Relaxed structures from a DFT study of interstitial O near the interface of amorphous HfO2 on amorphous InGaZn4O7

They can include metastable forms and reference structures, such as a clean host or a free molecule. Learned potentials proposed many of the starting structures, and made any amorphous part.

A periodic cell (Ga11Hf40In11O158Zn44, charge +2), relaxed in r2SCAN:
264
Lattice="11 0 0 0 11 0 0 0 26.5684" pbc="T T T"
O 4.398 8.556 0.129
O 10.94 7.109 0.559
O 2.936 6.419 0.655
In 1.481 2.509 0.828
O 9.715 9.492 0.88
O 6.744 8.961 0.966
Zn 7.332 7.109 1.126
Zn 0.136 10.794 1.07
O 6.172 5.543 1.306
O 1.888 9.96 1.3
O 1.217 4.457 1.45
Zn 2.867 8.34 1.443
Zn 5.878 1.785 1.456
O 5.162 10.968 1.532
In 7.976 10.505 1.593
O 10.851 1.566 2.017
Zn 4.425 5.992 1.987
Zn 3.307 0.043 2.131
Zn 10.16 7.911 2.194
O 7.789 1.445 2.281
O 2.614 1.844 2.463
O 5.381 3.251 2.586
Zn 5.519 9.137 2.562
O 8.893 4.122 2.67
Zn 6.92 4.36 2.697
Ga 9.289 2.357 2.766
O 8.414 7.252 2.791
O 4.21 7.787 2.872
Zn 1.448 5.163 3.193
O 3.426 5.409 3.608
O 7.039 9.965 3.602
Zn 0.969 1.835 3.714
In 3.717 3.204 3.743
O 0.106 6.51 3.652
O 10.253 9.175 3.913
O 3.971 10.567 3.995
In 9.041 5.7 4.122
Zn 5.768 0.241 4.39
O 1.699 3.521 4.429
O 9.943 1.874 4.507
Zn 8.2 8.681 4.45
O 7.087 4.875 4.621
Ga 3.591 7.032 4.614
O 2.175 8.357 4.573
Zn 10.128 10.94 4.722
Ga 0.391 7.954 4.778
O 5.013 2.056 5.038
O 1.263 0.301 5.102
Ga 2.729 10.03 5.176
Zn 6.356 3.359 5.47
O 8.272 7.196 5.675
O 5.041 7.385 5.701
Zn 1.048 4.682 5.91
O 10.052 4.958 5.863
Zn 9.557 3.065 6.098
Zn 6.521 6.144 6.076
O 8.901 10.402 6.125
O 2.38 6.098 6.259
O 6.002 10.847 6.396
O 0.087 7.942 6.59
Ga 1.176 1.343 6.659
O 7.761 2.422 6.735
Zn 5.369 8.983 6.731
Zn 4.665 1.305 6.778
Ga 7.685 0.508 6.94
O 0.451 2.989 6.932
O 5.353 4.511 6.877
O 3.282 9.492 6.895
In 9.472 6.564 7.319
O 2.848 1.135 7.421
Zn 10.185 9.567 7.38
Zn 3.708 5.298 7.47
Zn 1.992 7.669 7.551
O 0.134 0.274 7.75
O 7.646 5.517 7.967
O 6.358 8.352 8.349
In 6.588 3.651 8.406
O 5.234 2.02 8.513
Ga 2.659 10.46 8.482
Zn 0.65 3.887 8.717
O 10.709 5.588 8.736
O 7.719 0.274 8.76
O 3.505 6.904 8.846
O 9.405 8.394 8.786
O 2.612 4.159 8.878
O 1.493 9.061 8.894
Zn 3.321 2.369 9.204
Zn 4.636 8.374 9.42
Ga 0.254 0.924 9.48
Zn 5.771 0.533 9.599
In 6.729 6.47 9.567
O 4.211 10.263 9.603
In 7.721 9.35 9.825
O 2.062 0.777 9.861
O 10.724 2.606 9.852
O 5.348 4.916 10.032
In 10.939 8.938 10.318
Zn 8.262 1.362 10.417
O 7.359 3.13 10.4
In 3.3 5.516 10.437
O 10.139 10.876 10.45
Ga 10.268 5.918 10.457
O 8.416 6.147 10.87
O 6.062 8 10.852
O 4.048 2.161 11.058
O 0.505 7.111 11.149
O 6.902 10.975 11.106
Zn 5.575 3.385 11.374
In 3.368 0.032 11.525
Zn 8.399 4.283 11.609
O 8.935 8.893 11.567
O 10.394 4.564 11.729
Zn 10.766 2.644 11.812
O 1.616 9.823 11.951
O 2.26 4.66 12.075
O 3.704 6.912 12.142
O 9.065 1.627 12.249
Zn 2.068 7.977 12.167
Zn 9.396 10.652 12.311
Zn 2.715 2.723 12.395
Zn 8.273 7.366 12.529
Ga 5.18 7.976 12.521
O 4.709 9.756 12.623
Zn 0.572 5.561 12.991
Zn 6.383 10.784 12.96
O 0.993 1.844 13.09
O 5.155 4.105 13.162
O 3.671 0.991 13.467
O 8.173 4.132 13.55
O 6.512 7.093 13.48
Zn 3.499 5.216 13.602
Zn 1.03 10.848 13.584
O 6.44 1.666 13.661
Ga 8.176 2.279 13.783
O 1.337 7.259 13.832
O 9.534 6.645 13.859
O 10.183 10.036 14.008
Zn 6.478 5.121 14.054
O 2.989 3.313 14.346
Zn 10.615 8.163 14.322
O 7.146 9.648 14.391
O 0.034 4.359 14.6
Zn 4.066 10.358 14.615
Hf 4.79 2.314 14.668
O 4.464 8.325 14.833
O 9.173 1.413 15.018
Hf 1.181 2.829 15.008
O 2.132 9.96 14.991
Hf 9.284 5.203 15.283
Hf 2.57 7.836 15.387
O 3.099 5.902 15.451
Hf 6.544 7.897 15.545
Hf 8.702 10.395 15.496
O 7.353 5.948 15.661
O 0.732 0.88 15.759
O 4.638 0.782 16.036
O 5.209 3.861 16.021
O 8.233 3.675 16.145
O 8.638 8.386 16.146
O 0.479 8.343 16.166
O 7.299 0.65 16.386
O 0.079 1.919 16.582
O 2.096 3.456 16.765
O 5.375 6.589 16.982
O 5.96 9.154 17.022
Hf 1.389 10.247 17.006
Hf 8.741 1.934 17.122
O 9.925 5.899 17.12
Hf 3.575 4.814 17.151
O 2.867 8.812 17.225
O 9.654 10.833 17.313
Hf 6.723 4.686 17.404
Hf 5.787 0.177 17.634
Hf 10.113 7.856 17.556
O 10.227 3.549 18.008
O 2.032 0.754 18.078
Hf 4.537 7.969 18.175
O 7.398 2.956 18.364
O 3.051 6.353 18.411
Hf 1.181 2.46 18.471
O 5.04 4.345 18.537
O 0.292 9.395 18.591
O 10.073 2.295 18.802
O 7.737 5.91 18.778
O 7.559 0.414 18.906
O 8.733 8.566 18.893
O 4.709 9.925 18.91
O 2.539 3.874 19.147
O 5.094 1.538 19.156
O 0.254 6.875 19.317
Hf 9.576 5.179 19.355
Hf 9.292 10.505 19.518
O 5.624 7.46 19.832
Hf 4.3 3.237 20.106
Hf 1.887 5.666 20.123
Hf 7.656 7.639 20.321
O 0.909 1.87 20.441
Hf 7.333 2.039 20.366
O 0.223 4.43 20.356
Hf 1.069 8.779 20.379
O 8.739 3.733 20.511
O 2.424 10.295 20.535
Hf 4.391 10.975 20.536
O 9.124 1.156 20.754
O 2.682 7.559 20.816
O 9.056 6.402 21.019
O 10.877 10.312 21.003
O 5.985 3.475 21.093
O 8.388 9.492 21.169
O 6.237 0.477 21.324
O 3.467 1.66 21.253
O 3.561 4.984 21.254
Hf 10.308 2.755 21.412
Hf 4.701 7.353 21.691
Hf 1.681 0.68 21.885
O 4.689 9.449 21.88
O 0.015 7.998 22.064
O 6.723 8.03 22.177
O 1.302 5.85 22.324
O 5.833 5.887 22.58
O 7.675 2.403 22.678
Hf 6.517 10.075 22.736
O 1.63 3.12 22.832
Hf 10.08 6.064 22.773
Hf 9.928 9.82 22.804
O 10.869 1.132 22.863
Hf 6.516 4.031 23.035
O 10.254 4.009 23.036
O 1.675 9.711 23.032
Hf 2.831 4.565 23.144
O 3.643 7.263 23.398
Hf 1.637 7.683 23.406
O 8.286 10.751 23.546
O 4.577 3.465 23.614
O 8.227 5.419 23.595
O 8.986 8.02 23.649
O 2.355 0.964 23.854
Hf 7.079 7.084 24.102
O 5.72 0.548 24.18
Hf 0.53 2.382 24.474
O 0.036 6.735 24.548
O 6.08 8.877 24.524
Hf 7.752 1.434 24.608
O 10.75 9.689 24.724
O 2.45 5.642 24.827
Hf 4.064 1.86 24.867
Zn 9.138 4.031 24.862
O 9.558 2.035 25.024
O 7.167 3.469 25.01
Hf 1.857 10.379 25.077
O 5.614 6.045 25.221
O 2.157 8.354 25.266
O 2.389 2.931 25.525
Hf 3.916 7.084 25.497
O 10.983 4.088 25.644
Hf 9.874 8.119 25.677
O 3.69 0.003 25.777
O 8.159 7.132 25.912
O 0.816 0.883 26.055
Hf 5.561 10.138 26.103
O 7.285 0.335 26.287
Zn 5.922 4.354 26.295
O 5.07 2.578 26.403
Hf 1.073 5.629 26.379

A periodic cell (Ga11Hf40In11O158Zn44, charge -1, net moment 1 μB), relaxed in r2SCAN:
264
Lattice="11 0 0 0 11 0 0 0 26.5684" pbc="T T T"
O 4.384 8.579 0.108
O 10.943 7.133 0.533
O 2.93 6.448 0.654
In 1.464 2.508 0.868
O 9.71 9.503 0.867
O 6.737 8.966 0.957
Zn 7.339 7.116 1.107
Zn 0.14 10.79 1.065
O 6.17 5.554 1.333
Zn 2.871 8.357 1.445
O 1.865 9.956 1.409
Zn 5.889 1.778 1.454
O 1.212 4.476 1.455
O 5.145 10.967 1.54
In 7.974 10.495 1.613
O 10.842 1.572 2.038
Zn 4.419 6.019 1.986
Zn 3.303 0.05 2.159
Zn 10.143 7.917 2.175
O 7.791 1.432 2.328
O 2.608 1.852 2.499
O 5.383 3.234 2.603
Zn 5.52 9.139 2.552
O 8.876 4.122 2.708
Zn 6.902 4.367 2.728
Ga 9.281 2.359 2.804
O 8.41 7.253 2.779
O 4.208 7.8 2.883
Zn 1.44 5.175 3.2
O 3.424 5.419 3.606
O 0.096 6.521 3.646
O 7.024 9.963 3.612
Zn 0.963 1.845 3.741
In 3.718 3.217 3.765
O 10.238 9.19 3.912
O 3.959 10.585 4.021
In 9.011 5.73 4.141
Zn 5.755 0.242 4.412
O 1.69 3.542 4.436
O 9.947 1.881 4.538
Zn 8.204 8.748 4.539
O 7.059 4.889 4.65
Ga 3.578 7.032 4.638
O 2.167 8.368 4.573
Ga 0.38 7.967 4.769
Zn 10.135 10.943 4.767
O 1.245 0.304 5.113
O 5.002 2.067 5.063
Ga 2.719 10.037 5.196
Zn 6.356 3.361 5.512
O 8.251 7.208 5.684
O 5.032 7.391 5.713
Zn 1.024 4.713 5.922
O 10.023 4.977 5.871
Zn 9.543 3.082 6.134
Zn 6.498 6.149 6.135
O 8.87 10.361 6.122
O 2.378 6.111 6.248
O 5.982 10.847 6.401
O 0.074 7.943 6.575
Ga 1.155 1.371 6.667
O 7.752 2.411 6.737
Zn 4.657 1.313 6.809
Zn 5.329 8.979 6.79
O 0.454 3.03 6.932
O 5.304 4.498 6.893
O 3.271 9.486 6.905
Ga 7.672 0.492 6.956
O 2.825 1.121 7.396
In 9.432 6.601 7.354
Zn 10.225 9.578 7.431
Zn 3.672 5.312 7.515
Zn 1.967 7.693 7.566
O 0.011 0.373 7.711
O 7.577 5.549 7.98
O 6.314 8.352 8.379
In 6.514 3.676 8.459
Ga 2.643 10.478 8.495
O 5.187 2.013 8.553
Zn 0.619 3.899 8.749
O 10.676 5.593 8.727
O 7.664 0.27 8.767
O 9.383 8.393 8.767
O 1.37 9.152 8.803
O 2.584 4.17 8.898
O 3.446 6.934 8.852
Zn 3.282 2.382 9.273
Ga 0.202 0.954 9.47
Zn 4.619 8.362 9.526
O 4.168 10.262 9.615
Zn 5.74 0.526 9.656
In 6.718 6.467 9.658
O 2.014 0.802 9.832
O 10.65 2.627 9.841
In 7.695 9.335 9.843
O 5.302 4.909 10.043
Zn 8.223 1.378 10.432
O 7.314 3.144 10.407
In 10.943 8.979 10.386
O 10.07 10.897 10.399
In 3.254 5.553 10.475
Ga 10.28 5.945 10.468
O 8.429 6.129 10.887
O 6.033 7.996 10.9
O 4.002 2.136 11.112
O 0.558 7.124 11.073
O 6.905 10.969 11.134
Zn 5.535 3.36 11.417
O 8.95 8.858 11.517
In 3.337 0.016 11.572
Zn 8.417 4.258 11.639
O 10.41 4.578 11.705
Zn 10.713 2.643 11.835
O 1.587 9.815 11.909
O 2.267 4.633 12.085
O 3.694 6.945 12.091
Zn 2.063 7.992 12.243
O 8.987 1.664 12.265
Zn 9.312 10.688 12.268
Zn 2.612 2.674 12.466
Zn 8.358 7.374 12.593
O 4.755 9.766 12.579
Ga 5.148 7.956 12.684
O 0.931 1.847 13.038
Zn 6.421 10.759 13.04
Zn 0.561 5.463 13.066
O 5.135 4.039 13.204
O 6.601 7.04 13.426
O 3.649 0.888 13.519
O 8.171 4.102 13.549
Zn 3.468 5.076 13.625
O 6.427 1.635 13.746
Zn 1.027 10.859 13.688
O 1.323 7.156 13.815
O 10.169 10.022 13.812
Ga 8.173 2.256 13.905
Zn 6.504 5.109 13.983
O 9.546 6.644 13.988
O 2.876 3.199 14.407
Zn 10.695 8.164 14.353
O 7.33 9.614 14.367
O 10.948 4.286 14.542
Zn 4.028 10.182 14.585
Hf 4.703 2.249 14.697
O 4.613 8.221 14.71
O 2.169 9.58 14.868
O 9.31 1.426 15.065
Hf 1.011 2.702 15.209
Hf 9.307 5.125 15.384
O 3.296 5.779 15.406
O 1.051 0.762 15.5
Hf 2.462 7.605 15.503
Hf 6.637 7.917 15.511
Hf 8.97 10.303 15.542
O 7.34 5.92 15.612
O 4.599 0.74 16.08
O 8.074 3.613 16.092
O 5.18 3.79 16.083
O 10.803 9.242 16.068
O 8.534 8.328 16.301
O 7.374 0.593 16.372
O 0.87 7.008 16.504
O 2.097 3.408 16.815
O 10.659 2.85 16.946
Hf 1.425 10.345 16.872
O 5.44 6.603 17.012
O 5.923 9.18 16.968
Hf 8.782 1.955 17.19
Hf 3.548 4.759 17.159
O 2.909 8.861 17.198
Hf 6.661 4.798 17.295
O 9.646 5.725 17.339
O 9.673 0.049 17.363
Hf 10.32 7.804 17.506
Hf 5.847 0.169 17.562
O 1.817 0.876 18.094
Hf 4.553 8.029 18.125
O 3.115 6.366 18.405
Hf 1.012 2.578 18.508
O 7.79 3.408 18.529
O 5.06 4.333 18.53
O 0.369 9.492 18.53
O 7.609 0.631 18.909
O 7.529 6.083 18.877
O 4.77 9.979 18.912
O 10.009 1.832 19.036
O 8.908 8.68 18.972
O 5.195 1.607 19.192
O 2.531 3.918 19.158
Hf 9.125 4.928 19.326
O 0.461 7.083 19.362
Hf 9.44 10.691 19.399
O 5.616 7.595 19.834
O 0.068 4.401 19.939
Hf 1.851 5.746 20.016
Hf 4.283 3.281 20.081
Hf 7.706 7.705 20.227
Hf 1.105 8.849 20.306
Hf 4.455 0.009 20.535
O 1.005 2.029 20.546
Hf 7.298 2.079 20.466
O 2.495 10.369 20.518
O 8.652 3.702 20.848
O 9.12 1.194 20.936
O 9.069 6.38 20.924
O 2.697 7.621 20.854
O 10.928 10.407 20.962
O 5.955 3.525 21.125
O 3.579 5.071 21.211
O 3.535 1.691 21.287
O 8.383 9.614 21.277
O 6.286 0.486 21.357
Hf 10.373 2.798 21.454
Hf 4.714 7.385 21.65
Hf 1.744 0.726 21.857
O 4.744 9.475 21.9
O 10.993 8.089 22.039
O 6.768 8.001 22.145
O 1.237 5.879 22.231
O 5.793 5.911 22.632
Hf 10.055 6.145 22.711
Hf 9.925 9.897 22.731
Hf 6.635 10.03 22.687
O 7.535 2.342 22.758
O 10.916 1.186 22.876
O 1.676 3.219 22.911
O 10.295 4.084 23.027
O 1.721 9.758 23.002
Hf 6.5 4.06 23.056
Hf 2.879 4.678 23.089
Hf 1.631 7.733 23.325
O 3.613 7.211 23.368
O 8.22 5.436 23.56
O 8.987 8.019 23.628
O 8.311 10.767 23.649
O 4.566 3.519 23.658
O 2.369 1.014 23.852
Hf 7.071 7.093 24.087
O 5.709 0.576 24.257
Hf 0.561 2.423 24.497
O 0.06 6.768 24.508
O 6.109 8.898 24.507
Hf 7.728 1.455 24.653
O 10.77 9.7 24.684
Zn 9.149 4.068 24.826
O 2.456 5.626 24.842
Hf 4.067 1.886 24.881
O 9.559 2.08 24.996
O 7.185 3.526 25.043
Hf 1.847 10.405 25.024
O 2.17 8.385 25.207
O 5.609 6.087 25.255
Hf 3.892 7.104 25.474
O 2.384 2.91 25.613
Hf 9.888 8.133 25.624
O 10.974 4.115 25.657
O 3.66 0.021 25.796
O 8.174 7.138 25.898
O 0.801 0.876 26.059
Hf 5.548 10.165 26.079
Zn 5.922 4.384 26.308
O 7.259 0.375 26.353
O 5.082 2.605 26.42
Hf 1.073 5.641 26.37

A periodic cell (Ga11Hf40In11O158Zn44), relaxed in r2SCAN:
264
Lattice="11 0 0 0 11 0 0 0 26.5684" pbc="T T T"
O 4.405 8.597 0.078
O 2.943 6.449 0.633
O 10.946 7.145 0.553
In 1.472 2.556 0.856
O 9.715 9.518 0.891
O 6.743 8.981 0.953
Zn 7.34 7.128 1.117
Zn 0.127 10.826 1.081
O 1.895 9.993 1.244
O 6.172 5.563 1.319
Zn 2.886 8.378 1.421
Zn 5.878 1.804 1.463
O 1.227 4.512 1.453
O 5.159 10.987 1.515
In 7.97 10.512 1.62
O 10.841 1.6 2.032
Zn 4.419 6.017 1.987
Zn 3.307 0.072 2.117
Zn 10.136 7.922 2.201
O 7.782 1.456 2.306
O 2.605 1.865 2.477
O 5.361 3.266 2.588
Zn 5.52 9.149 2.551
O 8.868 4.138 2.706
Zn 6.894 4.381 2.73
Ga 9.274 2.376 2.801
O 8.399 7.264 2.787
O 4.196 7.814 2.857
Zn 1.431 5.193 3.209
O 3.419 5.433 3.603
O 7.017 9.978 3.611
Zn 0.957 1.857 3.734
O 0.083 6.53 3.653
In 3.708 3.228 3.766
O 10.239 9.2 3.918
O 3.942 10.59 3.983
In 8.998 5.739 4.151
Zn 5.736 0.246 4.412
O 1.683 3.552 4.429
O 9.934 1.888 4.532
Ga 3.569 7.044 4.633
O 2.16 8.377 4.558
Zn 8.193 8.766 4.56
O 7.046 4.894 4.651
Ga 0.375 7.972 4.78
Zn 10.129 10.954 4.769
O 1.244 0.317 5.104
O 4.991 2.072 5.056
Ga 2.715 10.047 5.182
Zn 6.346 3.367 5.516
O 8.241 7.214 5.692
O 5.028 7.404 5.695
Zn 1.014 4.715 5.925
O 10.013 4.98 5.876
Zn 9.533 3.084 6.134
Zn 6.485 6.154 6.137
O 8.856 10.362 6.116
O 2.369 6.114 6.247
O 5.969 10.852 6.397
O 0.066 7.942 6.582
Ga 1.148 1.371 6.667
O 7.741 2.413 6.738
Zn 4.647 1.323 6.808
Zn 5.321 8.982 6.789
O 0.444 3.029 6.93
O 5.295 4.5 6.896
O 3.266 9.497 6.891
Ga 7.66 0.495 6.953
O 2.817 1.127 7.401
In 9.423 6.595 7.361
Zn 10.209 9.576 7.425
Zn 3.659 5.305 7.515
Zn 1.956 7.684 7.57
O 0.008 0.364 7.707
O 7.568 5.545 7.986
O 6.305 8.348 8.378
In 6.508 3.672 8.462
Ga 2.637 10.475 8.489
O 5.179 2.012 8.557
Zn 0.606 3.892 8.75
O 10.661 5.585 8.74
O 7.656 0.266 8.765
O 9.375 8.391 8.767
O 1.374 9.141 8.807
O 2.572 4.163 8.9
O 3.437 6.923 8.856
Zn 3.269 2.373 9.274
Ga 0.194 0.944 9.468
Zn 4.609 8.354 9.516
Zn 5.734 0.516 9.646
O 4.163 10.255 9.612
In 6.707 6.456 9.663
O 2.005 0.79 9.834
O 10.644 2.617 9.848
In 7.686 9.328 9.838
O 5.291 4.899 10.053
Zn 8.213 1.369 10.435
O 7.304 3.134 10.417
In 10.934 8.965 10.375
O 10.064 10.885 10.4
In 3.241 5.54 10.476
Ga 10.268 5.928 10.483
O 8.415 6.113 10.899
O 6.017 7.985 10.9
O 3.983 2.124 11.118
O 0.542 7.116 11.084
O 6.893 10.958 11.132
Zn 5.519 3.344 11.413
O 8.937 8.848 11.518
In 3.334 0.001 11.566
Zn 8.403 4.244 11.654
O 10.395 4.564 11.728
Zn 10.706 2.627 11.836
O 1.584 9.802 11.919
O 2.249 4.618 12.091
O 3.681 6.919 12.109
Zn 2.048 7.973 12.24
O 8.98 1.646 12.273
Zn 9.308 10.67 12.264
Zn 2.594 2.658 12.472
Zn 8.338 7.364 12.588
O 4.745 9.749 12.591
Ga 5.138 7.939 12.673
Zn 6.419 10.741 13.036
O 0.913 1.841 13.061
Zn 0.553 5.436 13.085
O 5.118 4.01 13.212
O 6.584 7.024 13.432
O 3.637 0.875 13.522
O 8.159 4.084 13.573
Zn 3.456 5.062 13.617
Zn 1.028 10.849 13.683
O 6.422 1.612 13.76
O 1.314 7.139 13.824
O 10.165 10.013 13.818
Ga 8.168 2.23 13.906
Zn 6.479 5.093 13.981
O 9.531 6.63 13.985
Zn 10.686 8.152 14.326
O 2.85 3.179 14.422
O 7.327 9.595 14.367
O 10.929 4.266 14.584
Zn 4.024 10.169 14.58
Hf 4.69 2.232 14.693
O 4.598 8.207 14.732
O 2.166 9.572 14.878
O 9.303 1.428 15.092
Hf 0.994 2.679 15.224
Hf 9.273 5.114 15.367
O 3.304 5.763 15.402
O 1.037 0.742 15.512
Hf 2.475 7.593 15.493
Hf 6.628 7.902 15.511
Hf 8.97 10.269 15.54
O 7.317 5.901 15.614
O 4.598 0.73 16.089
O 8.064 3.597 16.132
O 5.173 3.772 16.094
O 10.809 9.198 16.069
O 8.534 8.305 16.29
O 7.371 0.549 16.369
O 0.9 6.96 16.52
O 2.085 3.387 16.824
Hf 1.416 10.321 16.863
O 5.443 6.592 17.028
O 5.921 9.165 16.98
O 10.636 2.756 17.084
Hf 3.549 4.741 17.147
Hf 8.734 1.916 17.197
O 2.892 8.841 17.211
Hf 6.654 4.787 17.307
O 9.641 5.702 17.34
O 9.691 0.034 17.364
Hf 10.353 7.744 17.488
Hf 5.838 0.15 17.564
O 1.839 0.836 18.105
Hf 4.547 8.023 18.13
O 3.127 6.351 18.404
Hf 1.073 2.546 18.52
O 5.058 4.328 18.536
O 0.337 9.475 18.546
O 7.791 3.388 18.572
O 7.633 0.619 18.906
O 7.523 6.046 18.905
O 8.884 8.611 18.936
O 4.754 9.981 18.919
O 5.217 1.614 19.207
O 9.92 1.799 19.212
O 2.555 3.91 19.151
Hf 9.142 4.925 19.331
O 0.48 7.081 19.365
Hf 9.449 10.533 19.35
O 5.619 7.592 19.836
O 0.114 4.417 19.974
Hf 1.888 5.757 20.007
Hf 4.292 3.282 20.09
Hf 7.693 7.672 20.226
Hf 1.128 8.846 20.317
Hf 4.472 0.019 20.545
O 9.388 1.375 20.546
O 1.044 2.016 20.528
Hf 7.31 2.114 20.459
O 2.508 10.365 20.554
O 2.734 7.619 20.833
O 8.737 3.711 20.872
O 9.088 6.386 20.918
O 10.923 10.393 20.955
O 5.996 3.558 21.088
O 3.57 5.04 21.234
O 8.415 9.655 21.241
O 6.33 0.5 21.333
O 3.552 1.692 21.314
Hf 10.537 2.968 21.517
Hf 4.727 7.407 21.662
Hf 1.742 0.727 21.876
O 4.78 9.495 21.9
O 0.019 8.086 22.046
O 6.8 8.007 22.138
O 1.261 5.894 22.241
O 5.795 5.919 22.624
O 7.593 2.347 22.688
Hf 10.04 6.212 22.736
Hf 6.678 10.038 22.663
O 10.874 1.218 22.837
O 1.581 3.201 22.825
Hf 9.979 9.886 22.762
Hf 6.517 4.073 23.032
O 1.675 9.769 23.041
O 10.302 4.182 23.096
Hf 2.833 4.637 23.085
O 3.648 7.302 23.385
Hf 1.65 7.727 23.36
O 4.563 3.518 23.614
O 8.208 5.464 23.555
O 9.007 8.041 23.629
O 8.349 10.793 23.608
O 2.33 1.03 23.875
Hf 7.074 7.108 24.1
O 5.737 0.609 24.229
Hf 0.547 2.403 24.521
O 0.061 6.792 24.534
O 6.16 8.934 24.489
Hf 7.739 1.458 24.629
O 10.758 9.736 24.732
Zn 9.156 4.093 24.849
O 2.444 5.669 24.792
Hf 4.082 1.897 24.866
O 9.563 2.097 25.004
O 7.189 3.525 25
Hf 1.857 10.408 25.092
O 5.623 6.095 25.247
O 2.157 8.383 25.24
Hf 3.907 7.111 25.474
O 2.397 2.957 25.566
O 10.991 4.113 25.682
Hf 9.891 8.158 25.664
O 3.694 0.039 25.765
O 8.181 7.151 25.901
O 0.807 0.917 26.074
Hf 5.579 10.182 26.067
O 7.301 0.369 26.319
Zn 5.936 4.391 26.298
O 5.094 2.616 26.401
Hf 1.081 5.67 26.364
